First-principles data

* AuSn2 in Fm-3m, (111) surface, 15.3 Å film: revPBE (remark: doubtful) N(E) within ~0.2 eV of EF 0.526 states/eV per atom